DFT results

Calculations on TiFeGe2 (P4/nmm) with r2SCAN yield a mean Fe spin moment together with the spin it induces in its surroundings of 2.78 Bohr magnetons. Calculations on Fe3Ni (Immm) with r2SCAN yield a Fe–Fe nearest-neighbor distance of 2.47 Å and a nearest-neighbour Fe–Ni distance of 2.47 Å.